Simulation summary

## gas-phase dissociation ScCp2Br⁺ → ScCpBr⁺ + Cp
ωB97M-V//ωB97X-D3(BJ) results
remark: not checked against measurements
dissociation energy at 0 K: 2.15 eV

## O vacancy with added N near the amorphous SiO₂/amorphous InGaZnO₄ interface, 5.6 Å from interface 1 on the amorphous SiO₂ side
HISS results
remark: one site in one model; a lower state of another sort isn't counted; not checked against measurements
binding energy (positive if bound) relative to a free N atom (charge +2 before and after): 0.30 eV
binding energy (positive if bound) relative to a free N atom (Fermi level at mid-gap of amorphous InGaZnO4): 0.32 eV
binding energy (positive if bound) relative to a free N atom (Fermi level at the CBM of amorphous InGaZnO4): 3.90 eV